First-principles data

RuAl in Pm-3m, Cr migration by the vacancy mechanism, on Ru's site, paired with a vacancy of Ru by DFT-r2SCAN -> Q_Bader(Cr), lowest-energy state 0.24 e, magnetic moment of the chromium atom in the minimum-energy configuration 3.32 μB, defect-induced volume change upon relaxation, lowest-energy state 1.7 Å³, d_min(Cr-Al) in the lowest-energy configuration 2.66 Å, d_min(Cr-Ru) in the lowest-energy configuration 2.89 Å